First-principles data

RPBE//rev-vdW-DF2 run on elementary step CH2NH2* + * → CH2* + NH2* on Mo(111) finished: activation barrier from the adsorbed reactant = 0.79 eV
rev-vdW-DF2 run on Co(CH3N(CH2)CH2CH2N(CH3)CH3)Cl2* dissociation to CoCl2* and CH3N(CH2)CH2CH2N(CH3)CH3* on Si-terminated CoSi2(111) (remark: this method missed its lab check; the saddle has no imaginary mode on a rigid slab; the saddle is mainly another motion than the bond's breaking) finished: activation barrier from the adsorbed reactant = 0.18 eV
RPBE//rev-vdW-DF2 run on CF3C(O)CO* → CC(CF3)O* + O* on Rh(211) finished: activation barrier from the adsorbed reactant = 0.93 eV
optB88-vdW//rev-vdW-DF2 run on CH2C(O)CHCCHC* → CHC(O)CHCCHC* + H* on Ru(0001) (remark: the same calculation in rev-vdW-DF2 missed its lab check) finished: activation barrier from the adsorbed reactant = 0.91 eV